rev-vdW-DF2 gives C substituting for N (site 4 of 4) in alpha-Si3N4 (space group P31c) (1 in 16) a maximum site-projected spin moment of 0.356 μ_B.
PBE gives a thin (110)-oriented layer of HfVO4 (thickness ≈ 7 Å, indexed as {100} in the underlying tetragonal cell) a maximum site-projected spin moment of 1.287 μ_B.
r2SCAN predicts that a two-dimensional crystal of NiGa2S4 (space group P-3m1) (1L) (remark: not the ground state) has a maximum site-projected spin moment of 1.386 μ_B.
AM05 gives Ba2Mn2OSe2F2 (space group I4/mmm) a maximum site-projected spin moment of 4.314 μ_B.
PBEsol gives oxygen on the fluorine site in Cs2TiF6 (space group P-3m1) (doped with 8.33% oxygen) (remark: doubtful) a maximum site-projected spin moment of 0.751 μ_B.
PBE+D3(BJ) predicts that boron on the beryllium site in BeBr2 (space group Ibam) (doped with 25% boron) (remark: doubtful) has a maximum site-projected spin moment of 0.360 μ_B.
r2SCAN predicts that Sr2RuSnO6 (space group I4/m) (remark: not the ground state) has a maximum site-projected spin moment of 1.161 μ_B.
LDA predicts that the GdYGe2(010) surface (space group Amm2) (t_film = 4.3 Å) has a maximum site-projected spin moment of 7.708 μ_B.